Calculated properties

MnIrCoSi (F-43m), at a pressure of 12 GPa by DFT-HSE06 => magnetic moment 1.3 Bohr magnetons per atom
ZrMnAu4 (C2/m) by DFT (LDA) => magnetic moment 0.7 Bohr magnetons per atom
L12 Fe3Ga (Pm-3m), +2% (001) biaxial strain, out-of-plane dimension fixed by vdW-DF2 => magnetic moment 1.7 Bohr magnetons per atom
MnAu5 (P-62m), at a pressure of 6 GPa by DFT (LDA) => magnetic moment 0.7 Bohr magnetons per atom
D03 Mg3Nd by LDA+U => magnetic moment 1.0 Bohr magnetons per atom
Fe3N2 (I4/mmm), under uniaxial strain of -0.75% in the [100] direction by DFT-PBEsol (remark: not the ground state) => magnetic moment 0.0 Bohr magnetons per atom
LaMnSbO6 (P312), -3% (10-10) biaxial strain, out-of-plane dimension fixed by B3PW91 => magnetic moment 0.3 Bohr magnetons per atom
MoW2Co (Ama2) by DFT-PBEsol => magnetic moment 0.3 Bohr magnetons per atom
Mn3Ga (Fm-3m) by vdW-DF-cx (remark: not the ground state) => magnetic moment 1.6 Bohr magnetons per atom [experiment: Mn3Ga (cubic D0_3, Fm-3m): saturation moment per atom 0.133 μB (film, 300 K, on V-buffered MgO, possible atomic disorder)]
Fe3MnB2 (Fmm2) by optB86b-vdW => magnetic moment 1.1 Bohr magnetons per atom
MgYFe4 (F-43m) by HSE12s => magnetic moment 2.1 Bohr magnetons per atom
BaSrCrTaO6 (F-43m), at 4 GPa by PBEsol+U (remark: not the ground state) => magnetic moment 0.3 Bohr magnetons per atom
SrCr2C2 (I4/mmm), +1% biaxial strain parallel to (001) by N12 => magnetic moment 0.0 Bohr magnetons per atom
HfNi5 (F-43m) by rMS-RPBEl => magnetic moment 0.2 Bohr magnetons per atom
CdRhF6 (R-3) by SCAN+rVV10 => magnetic moment 0.1 Bohr magnetons per atom
OsHCl6 (C2/m), at a pressure of 2 GPa by HSE06+D3(BJ) => magnetic moment 0.0 Bohr magnetons per atom